Simulation summary

Formula, Symmetry, Theory, Remark, Formation energy per atom [eV/atom]
La-Au-Cu compound La2AuCu, "Pm, No. 6", r2SCAN+D3(BJ)-ATM+SOC, -, -0.52
SrPtAl3, I4mm, TPSS, -, -0.61
NaInSiO4, "I-4, No. 82", SCAN, doubtful: it includes the strain energy of another functional's geometry, -2.32
Ca2Mg2SnGe, Imma, HSE06, -, -0.58
YScSe2 (yttrium scandium selenide), "R3m, No. 160", PBEsol, -, -1.78
Ba-La compound Ba3La, "I4/mmm, No. 139", LDA, -, 0.15
Hf-Sc-In compound Hf6Sc2In, "Immm, No. 71", HSE06, -, -0.02
BaLaCuSe4 (barium lanthanum copper selenide), "I4mm, No. 107", PBEsol, -, -1.38